{"compound": "ZrFe2Ir4Pt", "space_group": "I4/mmm", "method": "DFT (r2SCAN)", "heat of formation [eV per atom]": -0.48}
{"compound": "RbAlF4", "space_group": "Pmmn", "method": "DFT (r2SCAN)", "heat of formation [eV per atom]": -3.65}
{"compound": "BaZn2Sb2", "space_group": "Pnma", "method": "r2SCAN+D3", "heat of formation [eV per atom]": -0.66}
{"compound": "W4CoOs", "space_group": "I422", "system": "(211) face, treated as non-magnetic", "method": "DFT (r2SCAN)", "surface energy σ [J/m^2]": 3.06}
{"compound": "BaMgSnS4", "space_group": "Cc", "method": "DFT (PBE)", "atomic volume [Å³ per atom]": 29.2}
{"compound": "PbB2O3F2", "space_group": "P3", "method": "r2SCAN+rVV10", "crystal density [g cm⁻³]": 6.58, "decomposition energy ΔEd (compound minus competing phases) [meV atom⁻¹]": 66, "E_coh [eV per atom]": 5.83}
{"compound": "YMn4Cu4Al4", "space_group": "I4/mmm", "method": "DFT (r2SCAN)", "heat of formation [eV per atom]": -0.23}
{"compound": "CsMn3Br6", "space_group": "I4/mmm", "method": "r2SCAN+U+rVV10", "heat of formation [eV per atom]": -1.21}
{"compound": "CuInF6", "space_group": "Pnn2", "method": "DFT (r2SCAN)", "atomic volume [Å³ per atom]": 13.0}
{"compound": "La5Ni2Sn", "space_group": "Ima2", "method": "DFT (PBEsol)", "heat of formation [eV per atom]": -0.39}
{"compound": "LiHfSe2", "space_group": "P3m1", "method": "DFT (r2SCAN)", "crystal density [g cm⁻³]": 6.61, "decomposition energy ΔEd (compound minus competing phases) [meV atom⁻¹]": 75, "E_coh [eV per atom]": 4.65, "electronic density of states at the Fermi level N(EF) [per eV per atom]": 0.36}
{"compound": "MnNbF6", "space_group": "Fm-3m", "method": "r2SCAN+U", "maximum local moment m_max [μ_B]": 4.24, "magnetisation μ0M [T]": 0.00, "magnetic energy difference ΔE = E_other − EFM (lowest-energy other order) [meV per magnetic atom]": -10}
{"compound": "MnUOTe", "space_group": "P4/nmm", "method": "r2SCAN+rVV10", "crystal density [g cm⁻³]": 9.66, "decomposition energy ΔEd (compound minus competing phases) [meV atom⁻¹]": 94, "E_coh [eV per atom]": 5.43, "electronic density of states at the Fermi level N(EF) [per eV per atom]": 0.37}
{"compound": "TaP", "space_group": "P-6m2", "method": "DFT (r2SCAN)", "crystal density [g cm⁻³]": 11.15, "E_coh [eV per atom]": 6.69, "electronic density of states at the Fermi level N(EF) [per eV per atom]": 0.14, "lab value": "TaP (NbAs type, I41md): density = 10.9 g/cm³"}
{"compound": "Tl3CoCl5", "space_group": "I4/mcm", "method": "r2SCAN+U+rVV10", "heat of formation [eV per atom]": -1.13}
{"compound": "Na4FeAu3O8", "space_group": "C2/m", "method": "the learned potential PET-OMATPES, at its own relaxed structure and not DFT's", "V0 (MLIP-relaxed structure) [Å³ per atom]": 12.90, "formation energy from a machine learning potential at its own optimized geometries [eV per atom]": -1.056, "energy relative to competing phases from a machine-learning potential at its own optimized geometries [meV atom⁻¹]": 48}